Simulation summary

Q: What does r²SCAN-L give for a neutral Rh-on-Ir antisite (Rh_Ir) in Ca-Ir-Rh compound Ca2IrRh3 in R-3m, No. 166 (24-atom cell)?
A: The density of states within about 0.4 eV of the Fermi level is 1.004 states/eV per atom.

Q: What does HSE06 give for the Sc-Ru-Pd-Zn compound Sc4RuPd2Zn in C2/m, No. 12?
A: The density of states within about 0.4 eV of the Fermi level is 0.435 states/eV per atom.

Q: What does OFR2 give for 2H-tantalum(IV) selenide in P63/mmc, No. 194?
A: The density of states within about 0.4 eV of the Fermi level is 0.656 states/eV per atom.

Q: What does HSE06 give for CsCl-type AlIr?
A: The density of states within about 0.4 eV of the Fermi level is 0.182 states/eV per atom.

Task: estimate the LDA result for a substitutional Ta impurity at the Mo site (Ta_Mo) (next to 4 S and 2 Se) in MoS3SeV in P1, No. 1 (1 in 4).
Answer: density of states within about 0.4 eV of the Fermi level 0.616 states/eV per atom, net spin moment of the cell 0.004 μB and largest spin moment on one atom 0.002 μB

Task: estimate the PBEsol result for triiron aluminide in Immm, No. 71.
Answer: density of states within about 0.4 eV of the Fermi level 1.044 states/eV per atom, spin polarisation near the Fermi level -18.71 %, shear modulus (Hill average) 86.21 GPa, Young's modulus (Hill average) 224.2 GPa, largest spin moment on one atom 2.353 μB and Poisson's ratio (Hill average) 0.300
In experiments on Fe3Al (Fm-3m), the Young's modulus is 141 GPa. In experiments on Fe3Al (phase not stated), the ordered moment is 2.18 μB (for Fe, 0 K, site D).

Q: What does r²SCAN+D3(BJ) give for In3Te4 (indium telluride) in C2/m, No. 12?
A: The density of states within about 0.4 eV of the Fermi level is 0.194 states/eV per atom.

Task: estimate the r²SCAN+SOC result for the neutral Te vacancy (V_Te) (site 2 of 2) in palladium ditelluride in Pnma, No. 62 (24-atom cell).
Answer: density of states within about 0.4 eV of the Fermi level 0.480 states/eV per atom

Q: What does HSE12 give for the neutral N interstitial (N_i) in Ca-Mg-Cu compound Ca2MgCu2 in P-3m1, No. 164 (30-atom cell)?
A: The density of states within about 0.4 eV of the Fermi level is 0.436 states/eV per atom.

Q: What does r²SCAN+D3(BJ) give for a substitutional Sb impurity at the Te site (Sb_Te) (site 2 of 3) in HfSeTe3Zr in Cm, No. 8 (1 in 18)?
A: The density of states within about 0.4 eV of the Fermi level is 0.190 states/eV per atom.

Task: estimate the HSE06 result for Cd substituting for Ag in Mg13Ag2 in P-1 (1 in 6).
Answer: density of states within about 0.4 eV of the Fermi level 0.311 states/eV per atom

Task: estimate the PBEsol result for the neutral Sb vacancy (V_Sb) (4-fold site) in CaNiSb2 (calcium nickel antimonide) in P4/nmm, No. 129 (32-atom cell).
Answer: density of states within about 0.4 eV of the Fermi level 0.616 states/eV per atom